Computed values

Q: What does DFT-HSE06 give for NaPd$_3$Si$_2$ (Imm2, #44) (after r2SCAN structural relaxation, unit cell with c < a < b)?
A: The ballistic conductance per area (across the (001) plane) is 0.222 ×10¹⁵ S/m², the ballistic conductance per area (across the (100) plane) is 0.210 ×10¹⁵ S/m², the ballistic conductance per area (across the (010) plane) is 0.247 ×10¹⁵ S/m², the ballistic conductance per area (across the (110) plane) is 0.239 ×10¹⁵ S/m², the ballistic conductance per area (across the (101) plane) is 0.233 ×10¹⁵ S/m² and the ballistic conductance per area (across the (011) plane) is 0.232 ×10¹⁵ S/m².

Task: estimate the DFT-r2SCAN result for wurtzite GaN doped with 16.7% Gd on the cation sites ((0001) layer biaxially strained by -3%, one quasi-random Ga$_{40}$Gd$_8$N$_{48}$ structure, one polar domain) (remark: not checked against measurements).
Answer: elastic constant C11 312 GPa, elastic constant C12 158 GPa, elastic constant C13 121 GPa, elastic constant C33 336 GPa and elastic constant C44 62 GPa

Task: estimate the PBEsol (partly with r2SCAN force constants) + T-matrix and Boltzmann transport result for an arsenic atom occupying a silicon lattice site (As$_{Si}$) in 4H-SiC (P6$_3$mc, #186) (4H structure, k site of the Si sublattice, defect charge +1, 1e20 defects per cm³, BTE-RTA at 300 K, phonon-carrier scattering excluded) (remark: the same calculation in r2SCAN missed its lab check on dopants that give free carriers; the defect's scattering is probably a little low).
Answer: phonon frequency (below which 50% of the heat is carried) 3.2 THz and phonon mean free path (below which 50% of the heat is carried) 900 nm

Task: estimate the r2SCAN+rVV10 result for the short-circuited Mo(110)/Pca2_1-Hf$_{0.5}$Zr$_{0.5}$O$_2$(001)/Mo(110) heterostructure (8 cation planes thick, ordered alloy, bcc Mo strained to fit the film, single domain, polarization counted from cubic fluorite, with Si in place of all the outermost cations at its top interface, polarized toward the top interface) (remark: not checked against measurements; an interface reacted).
Answer: out-of-plane polarization in the film's middle as a share of the bulk's 89 %

Task: estimate the rev-vdW-DF2 result for the Al_Ru defect 0.2 Å beneath the CsCl-type RuSi(110) surface with mixed Ru/Si termination (remark: this method missed its lab check on pure metals).
Answer: substitution energy (Al taken from solid Al, Ru returned to solid Ru) 0.82 eV and segregation energy (from the like site 4.2 Å deep, negative if this site is favored) -1.47 eV

Task: estimate the r2SCAN with semicore states result for an O atom (bonded to 2 Ga and 2 Zn at 1.91 to 2.25 Å) in amorphous Ga-Zn-O with Ga:Zn = 1:1 (non-defective cell, melt-quench realization 2) (remark: such values missed their lab check; a learned potential made the glass).
Answer: quadrupole coupling C_Q of ¹⁷O 2.40 MHz

Task: estimate the r2SCAN+rVV10 on rev-vdW-DF2 geometries result for an ordered monolayer of the alkene C6H12 (Si-H* + R-CH=CH2 → Si-CH2CH2R*, R = butyl) on H-capped Si(111) (every first-layer Si bearing a single H) (surface density 5.21 molecules per nm², 2 in each cell) (remark: not checked against measurements).
Answer: reaction energy per molecule (from the uncoated surface and the gas, negative if favourable) -1.46 eV

Task: estimate the r2SCAN ΔSCF result for an O atom (neighbours Zn at 1.91 Å (which has 4 O), In at 2.11 Å (5 O), In at 2.14 Å (6 O), Zn at 2.26 Å (5 O)) in amorphous InGaZnO_x (In/Ga/Zn molar ratio 4/2/3) (non-defective cell, melt-quench realization 5) (remark: not checked against measurements; a learned potential made the glass).
Answer: core-level O 1s binding-energy shift (relative to its element's mean in the defect-free film) -0.25 eV

Q: What does DFT-PBEsol give for polar orthorhombic (Pca21) ZrO$_2$ ((111) epitaxial film, in-plane biaxial strain +2%) (remark: not checked against measurements)?
A: The mean static permittivity (at fixed strain) is 29.2, the static permittivity normal to the film (at fixed strain) is 27.9, the mean optical permittivity is 5.51, the static permittivity along the long axis a (at fixed strain) is 23.8, the static permittivity along b (at fixed strain) is 32.2 and the static permittivity along the polar axis c (at fixed strain) is 31.5.

Task: estimate the r2SCAN+rVV10 result for NiCp2 adsorbed on hydroxylated α-Al2O3(0001), with 15.3 bridging OH per nm² (not dissociated, surface concentration 0.73E14 cm-2).
Answer: shortest nonbonded distance from adsorbate H to surface O 2.27 Å and largest change in Ni-C bond length on adsorption 0.012 Å

Task: estimate the r2SCAN+rVV10 result for SiH2I2 adsorbed on a full inhibitor layer of (dimethylamino)trimethylsilane (bound by SiMe3(NMe2) + H* → SiC3H9* + C2H7N; 0.7 per nm²) on methylated amorphous SiO2 (a model of SiOCH), with 2.8 Si-CH3 and 1.4 OH per nm² (1.45 nm² cell) (remark: not checked against measurements; one patch of a glass that a learned potential made; the slab may have a lower form).
Answer: molecular adsorption energy (negative if bound) -0.50 eV

Q: What does HSE06 (partly with r2SCAN force constants) + T-matrix and Boltzmann transport give for an arsenic atom occupying a gallium lattice site (As$_{Ga}$) in cubic GaP (1E20 defects/cc, defect charge +2, free-carrier scattering off) (remark: the same calculation in r2SCAN missed its lab check on dopants that give free carriers; the defect's scattering is probably a little low)?
A: The lattice thermal conductivity at 300 K (free paths limited by boundaries to 20 nm) is 7.28 W/(m K), the lattice thermal conductivity at 300 K (free paths limited by boundaries to 100 nm) is 18.6 W/(m K) and the lattice thermal conductivity at 300 K (free paths limited by boundaries to 1000 nm) is 47.5 W/(m K).

Q: What does PBEsol + Boltzmann transport with a constant mean free path give for Mg$_2$Ir$_5$BeB$_2$ (P4/mbm, #127) (r2SCAN-optimized geometry) (remark: the same calculation in r2SCAN missed its lab check; may not be converged; so anisotropic that a polycrystal's value can lie far from the mean)?
A: The ordinary weak-field Hall coefficient at 295 K (negative if electron-like) (field along a) is 2.17 ×10⁻¹⁰ m³/C, the ordinary weak-field Hall coefficient at 295 K (negative if electron-like) (field along c) is 3.69 ×10⁻¹⁰ m³/C and the ordinary weak-field Hall coefficient at 295 K (negative if electron-like) (averaged over directions) is 2.68 ×10⁻¹⁰ m³/C.

Q: What does BEEF-vdW on rev-vdW-DF2 geometries give for an ordered monolayer of the alcohol C8H18O (R-OH → RO* + H*, R = octyl, H* on a surface anion) on adsorbate-free monoclinic HfO$_2$(001) surface (surface density 2.53 molecules per nm², 2 in each cell) (remark: this kind of calculation missed its lab check; such changes were mostly too negative)?
A: The change in work function on coating (the step in the vacuum level, with no band bending) is -0.99 eV.

Q: What does rev-vdW-DF2 give for the surface reaction CHCHC(O)CHC(ads) + O(ads) → CCHC(O)CHC(ads) + OH(ads) on Ru(0001) (remark: this method missed its lab check)?
A: The activation barrier from the separately adsorbed reactants is 1.49 eV.

Task: estimate the ωB97M-V/SMD//B3LYP-D4 result for the first transition state in the aqueous cleavage of the Si-Si bond of SiH2(OH)-Si(SiH3)3 (a cluster model of silicon) by water (3 further explicit waters, in pure water, direct path with no adduct; at this point: Si-O forms, Si-Si breaks and H transfer).
Answer: Si-Si Wiberg bond order (bond to the leaving group) 0.09, intrinsic atomic orbital charge on the central Si 1.36 e, intrinsic atomic orbital charge on the leaving Si -0.56 e and Si-O Wiberg bond order (forming bond) 0.63

Task: estimate the RPBE//rev-vdW-DF2 result for Ir(acac)(CO)2 adsorbed on Ir(111) precovered with 7.4 O per nm² (1.61 nm² cell, acac: acetylacetonate) (remark: the same calculation in rev-vdW-DF2 missed its lab check on clean surfaces).
Answer: adsorption energy (negative if bound) 0.80 eV and change in adsorption energy from the clean surface (positive if weaker) 1.77 eV

Q: What does r2SCAN-D4//ωB97X-D3(BJ) give for the gas-phase EI fragmentation BOCl + e⁻ → [BCl]⁺ + O + 2e⁻ (remark: not checked against measurements)?
A: The thermochemical threshold energy at 0 K is 17.94 eV.

Q: What does LC-ωPBE-D3(BJ)/SMD//B3LYP-D4 give for the aqueous cleavage of the Si-C bond of SiF3-CH3 (a cluster model of a low-k organosilicate) by F⁻ (1 further explicit water, etchant at 1 mol/L, associative path) (remark: this method missed its lab check; the vibrations don't confirm a saddle; with so few waters the separated reactants lie too high, so the etchant seems too reactive)?
A: The Gibbs energy of the second transition state relative to the separated reactants (Si-O forms, 25 °C) is -1.6 kJ/mol.

Task: estimate the ωB97X-D3(BJ) result for the post-reaction complex of the ligand exchange TaBr₅ + AlCl₃ → TaBr₄Cl + AlBrCl₂ in the gas phase (in the singlet electronic state).
Answer: entropy at 298 K and 1 bar relative to the separated reactants -165.4 J/(mol K), Ta-Cl distance (additional bond between the two reactants) 2.58 Å, Ta-Cl Mayer bond order (additional bond between the two reactants) 0.53, Br-Al distance (additional bond between the two reactants) 2.38 Å, Br-Al Mayer bond order (additional bond between the two reactants) 0.74 and total Hirshfeld charge on the first reactant's atoms 0.06 e

Task: estimate the r2SCAN+rVV10//rev-vdW-DF2 result for Al(N(CH$_3$)$_2$)3* + TaI$_5$* → Al(N(CH$_3$)$_2$)3I* + TaI$_4$* on the Al-terminated Al$_3$Ta(110) surface (remark: this method puts whole depositions too far uphill).
Answer: reaction energy (each species adsorbed separately) -0.60 eV

Task: estimate the DFT-r2SCAN result for amorphous Hf$_2$Si$_2$O$_5$N$_2$ with one added Ru atom (total charge 0, sample mean over the set of cells) (remark: not checked against measurements; a learned potential made the glass).
Answer: barrier to migrate 10 Å from its lowest site 2.67 eV

Task: estimate the transition-state theory on rev-vdW-DF2//r2SCAN+rVV10 (no better than guessing on published processes) result for the initial uptake of (cyclopentadienyl)tris(dimethylamido)hafnium after the inhibitor butanal (100 Pa; a layer with a one-molecule gap in each cell wherever it stays) on W(110) (clean) vs. a-SiO$_2$ (4.1 OH nm⁻²) (at 10 Pa precursor) (remark: this method missed its lab check on sticking probabilities; first steps on ideal surfaces, not a film's selectivity; one patch of a glass that a learned potential made; the slab has a lower form; this approach missed its lab check on selectivity; uptake on W(110) may be too low).
Answer: log10 of the uptake rate on W(110) over that on SiO2 (150 °C) -6.9, log10 of the uptake rate on W(110) over that on SiO2 (250 °C) -7.7 and log10 of the uptake rate on W(110) over that on SiO2 (350 °C) -8.1

Task: estimate the scalar-relativistic MP2 result for an isolated pair of neutral La and Hg atoms (lowest electronic state found, relative to the separate atoms) (remark: not checked against measurements).
Answer: interaction energy (1.6 Å apart) 30.93 eV, interaction energy (1.8 Å apart) 14.76 eV, interaction energy (2 Å apart) 6.981 eV, interaction energy (2.2 Å apart) 3.138 eV, interaction energy (2.4 Å apart) 1.228 eV and interaction energy (2.6 Å apart) 0.326 eV

Task: estimate the r2SCAN with half a core hole result for an O atom (neighbours Ga at 1.80 Å (which has 4 O), Zn at 1.90 Å (4 O), Zn at 1.95 Å (4 O)) in amorphous InGaZnO4 (defect-free, quenched sample 2, 1 eV broadening, energy scale calibrated to ZnO's measured peak) (remark: not checked against measurements; a learned potential made the glass).
Answer: peak cross-section of the O K-edge absorption (the only peak) 1.24 Mb

Q: What does DD-PBE0 give for a-InGaZnO (In:Ga:Zn = 3:2:1) with one O atom replaced by F (O site with Ga–O = 1.84 Å and In–O = 2.08, 2.11 Å before defect formation) (remark: a learned potential made the glass; not checked against measurements; one site in one model)?
A: The reaction energy of filling the O vacancy (negative if favourable) (from ½F2, charge 0 when empty and +1 when filled, Fermi level at the conduction band minimum) is -4.26 eV and the reaction energy of filling the O vacancy (negative if favourable) (from ½F2, charge +2 when empty and +1 when filled, Fermi level at the conduction band minimum) is -4.34 eV.

Q: What does transition-state theory with Eckart tunneling on PW6B95-D3(BJ)//ωB97X-D3(BJ) give for Ti(CH$_3$)Cl$_3$ + HCl → TiCl$_4$ + CH$_4$ (gas-phase protonolysis) (remark: the same calculation in ωB97M-V missed its lab check on rates)?
A: The log10 of the rate constant in cm³ molecule⁻¹ s⁻¹ (100 °C, high-pressure limit) is -21.1, the log10 of the rate constant in cm³ molecule⁻¹ s⁻¹ (200 °C, high-pressure limit) is -19.5, the log10 of the rate constant in cm³ molecule⁻¹ s⁻¹ (300 °C, high-pressure limit) is -18.4 and the log10 of the rate constant in cm³ molecule⁻¹ s⁻¹ (400 °C, high-pressure limit) is -17.7.

Q: What does DFT (LDA) give for Ruddlesden-Popper Sr4Ti3O10 ((001) film at +1% biaxial strain, space group Cmce, the ideal Ruddlesden-Popper cell's axes a ≤ b, single domain at 0 K and fixed strain) (remark: the same calculation in r2SCAN+rVV10 missed its lab check; functionals disagree on whether it's polar; one mode may be slightly unstable)?
A: The lower bound on the mean static permittivity is 2200, the static permittivity normal to the film is 32.6, the lower bound on the static permittivity along a is 3300, the lower bound on the static permittivity along b is 3300 and the static permittivity along c is 32.6.

Task: estimate the HSE06 on r2SCAN+rVV10 geometries result for graphitic-like hexagonal AlN (planarity enforced) with all-Sc cation columns along c making up 33.3% of the cation sites (Al$_{32}$Sc$_{16}$N$_{48}$ periodic cell, no epitaxial constraint, relaxed lattice) (remark: not checked against measurements).
Answer: highest filled level relative to the wurtzite phase's (aligned at the anions) 1.45 eV and lowest empty level relative to the wurtzite phase's (aligned at the anions) -0.55 eV

Q: What does r2SCAN+SOC + Boltzmann transport with a constant mean free path give for ZrNi4Zn (F-43m) (r2SCAN structure) (remark: the same calculation in r2SCAN missed its lab check)?
A: The ordinary weak-field Hall coefficient at 295 K (negative if electron-like) is 2.88 ×10⁻¹⁰ m³/C.

Q: What does RPBE//rev-vdW-DF2 give for the surface step AlH$_2$(N(CH$_3$)$_2$)* → AlH$_2$* + N(CH$_3$)$_2$* on the Al/Co-terminated CoAl(110) surface?
A: The activation barrier from the adsorbed reactant is 1.51 eV and the energy of the transition state relative to the gas-phase reactant is -1.35 eV.

Q: What does DFT-r2SCAN give for an O atom (bonded to 2 In and 1 Ga; 3.49 Å from the defect) at interstitial H (charge -1; as H on metal; nearest metals Ga at 1.7 Å, Ga at 2.2 Å, In at 2.3 Å, In at 2.9 Å and Ga at 3.1 Å) in amorphous In-Ga-O with In:Ga = 1:1 (remark: such values missed their lab check; a learned potential made the glass; usually not the lowest form at this charge; includes a lasting rearrangement of the glass)?
A: The quadrupole coupling C_Q of ¹⁷O is 4.20 MHz and the field-gradient asymmetry η is 0.15.